{"formula": "orthorhombic TaWN2", "sg": "Pmm2", "case": "(100) plane strained biaxially by -1.5%", "xc": "DFT (PBE)", "d_max from W to its first coordination shell [Å]": 2.205, "out-of-plane strain normal to (100) [%]": 0.763}
{"formula": "monoclinic Ta2NbW2C5", "sg": "C2/m", "case": "+0.75% strain applied along the [001] axis", "xc": "r2SCAN meta-GGA", "d_max from W to its first coordination shell [Å]": 2.324, "mean ε_trans [%]": -0.224}
{"formula": "orthorhombic ordered W0.5Mo0.5", "sg": "Ama2", "xc": "r2SCAN meta-GGA", "d_max from W to its first coordination shell [Å]": 3.098}
{"formula": "HfTiW2Mo2", "sg": "Imm2", "case": "+2% biaxial strain in the (001) plane", "xc": "DFT (PBEsol)", "d_max from W to its first coordination shell [Å]": 2.704, "out-of-plane strain normal to (001) [%]": -2.201}
{"formula": "orthorhombic W4Mo3", "sg": "Fmm2", "case": "+1% strain applied along the [010] axis", "xc": "DFT (PBEsol)", "d_max from W to its first coordination shell [Å]": 2.740, "mean ε_trans [%]": -0.293}
{"formula": "monoclinic WTiNb2O8", "sg": "Pm", "case": "-0.5% strain applied along the [001] axis", "xc": "DFT (PBEsol)", "d_max from W to its first coordination shell [Å]": 2.046, "mean ε_trans [%]": 0.206}
{"formula": "orthorhombic WMo2", "sg": "Fmmm", "case": "(001) plane strained biaxially by +0.75%", "xc": "DFT (PBE)", "d_max from W to its first coordination shell [Å]": 2.765, "out-of-plane strain normal to (001) [%]": -0.654}
{"formula": "monoclinic WMo5N6", "sg": "C2/m", "case": "-2% strain applied along the [010] axis", "xc": "DFT (PBEsol)", "d_max from W to its first coordination shell [Å]": 2.146, "mean ε_trans [%]": 0.513}
{"formula": "orthorhombic ordered W0.25Mo0.75S2", "sg": "Pmm2", "case": "(010) plane strained biaxially by -1%", "xc": "PBE+D3(BJ)", "d_max from W to its first coordination shell [Å]": 2.399, "out-of-plane strain normal to (010) [%]": 0.336}
{"formula": "VWN2", "sg": "Pmm2", "case": "at 5 GPa", "xc": "DFT (PBEsol)", "d_max from W to its first coordination shell [Å]": 2.133, "volume strain ε_V [%]": -1.286}
{"formula": "orthorhombic ordered W0.25Mo0.75Se2", "sg": "Pmm2", "case": "(010) plane strained biaxially by +0.75%", "xc": "r2SCAN+rVV10", "d_max from W to its first coordination shell [Å]": 2.539}
{"formula": "monoclinic ZrTiWSi6", "sg": "P2", "case": "(001) plane strained biaxially by -1.5%", "xc": "r2SCAN meta-GGA", "d_max from W to its first coordination shell [Å]": 2.767, "out-of-plane strain normal to (001) [%]": 0.655}
{"formula": "monoclinic TaW6", "sg": "C2/m", "case": "(001) plane strained biaxially by -1.2%", "xc": "r2SCAN meta-GGA", "d_max from W to its first coordination shell [Å]": 2.781, "out-of-plane strain normal to (001) [%]": 0.968}
{"formula": "monoclinic PbWS2Se2", "sg": "P2/m", "case": "+0.8% strain applied along the [001] axis", "xc": "rev-vdW-DF2", "d_max from W to its first coordination shell [Å]": 2.514, "mean ε_trans [%]": -0.383}
{"formula": "monoclinic ordered WS1.75Se0.25", "sg": "Pm", "case": "(001) plane strained biaxially by -1.6%", "xc": "PBE+D3(BJ)", "d_max from W to its first coordination shell [Å]": 2.523, "out-of-plane strain normal to (001) [%]": 0.549}
{"formula": "orthorhombic TaWMo", "sg": "Fmm2", "case": "(001) plane strained biaxially by +1.6%", "xc": "DFT-LDA", "d_max from W to its first coordination shell [Å]": 2.798, "out-of-plane strain normal to (001) [%]": -1.471}